Compound; Symmetry; System; Functional; E_form [eV per atom]; measured
TaNbP2; Imm2; -; r²SCAN; -1.1; -
rhombohedral AuAg; R-3m; started as CuPt type; PET-OMAD-S (machine-learned potential); 0.0; Ag0.5Au0.5 (alloy, Fm-3m): formation enthalpy = -0.95 kcal/mol, or -0.0412 eV/atom (solid solution)